First-principles data

## amorphous InGaZnO4 quenched at 270 K/ps, O atom (neighbours In at 2.09 Å (which has 3 O), In at 2.20 Å (5 O), In at 2.30 Å (6 O); 3.23 Å from the defect) at an O vacancy (charge 0; the missing O was bonded to 3 In and 1 Ga; nearest metals In at 1.5 Å, In at 2.1 Å, In at 2.4 Å, Ga at 2.8 Å and In at 3.7 Å)
r2SCAN with a full core hole results
remark: such values missed their lab check; a learned potential made the glass
oxygen K-edge absorption threshold shift ΔE relative to the same atom in the absence of the defect: -0.40 eV
O K-edge NEXAFS centroid shift referenced to the same atom without the defect: -0.38 eV

## a-In-Ga-O (cation ratio In:Ga = 1:2), O atom (neighbours Ga at 1.88 Å (which has 5 O), In at 2.16 Å (5 O), In at 2.20 Å (5 O), Ga at 2.20 Å (5 O); 1.39 Å from the defect) at an O vacancy (charge 0; the missing O was bonded to 2 In and 2 Ga; nearest metals In at 1.8 Å, Ga at 2.1 Å, Ga at 2.1 Å, In at 2.6 Å and Ga at 3.3 Å)
r2SCAN with half a core hole results
remark: such values missed their lab check; a learned potential made the glass
oxygen K-edge absorption threshold shift ΔE relative to the same atom in the absence of the defect: 0.63 eV
O K-edge NEXAFS centroid shift referenced to the same atom without the defect: -0.35 eV

## a-Ga-Zn-O (cation ratio Ga:Zn = 2:1), O atom (neighbours Ga at 1.90 Å (which has 4 O), Ga at 1.90 Å (4 O), Ga at 2.01 Å (5 O), Zn at 2.22 Å (5 O); 2.72 Å from the defect) at an O vacancy (charge +2; the missing O was bonded to 2 Ga and 1 Zn; nearest metals Zn at 2.4 Å, Ga at 2.5 Å, Ga at 2.8 Å, Ga at 2.9 Å and Zn at 3.3 Å)
r2SCAN with half a core hole results
remark: such values missed their lab check; a learned potential made the glass
oxygen K-edge absorption threshold shift ΔE relative to the same atom in the absence of the defect: -0.17 eV
O K-edge NEXAFS centroid shift referenced to the same atom without the defect: 0.06 eV

## a-Ga-Zn-O (cation ratio Ga:Zn = 1:2), O atom (neighbours Ga at 1.83 Å (which has 4 O), Ga at 1.84 Å (4 O), Zn at 2.13 Å (4 O); 3.5 Å from the defect) at an O vacancy (charge +2; the missing O was bonded to 1 Ga and 2 Zn; nearest metals Ga at 1.9 Å, Zn at 2.6 Å, Zn at 3.0 Å, Ga at 3.0 Å and Zn at 3.6 Å)
LAK with a full core hole on r2SCAN geometries results
remark: such values missed their lab check; a learned potential made the glass
oxygen K-edge absorption threshold shift ΔE relative to the same atom in the absence of the defect: -0.58 eV
O K-edge NEXAFS centroid shift referenced to the same atom without the defect: -0.10 eV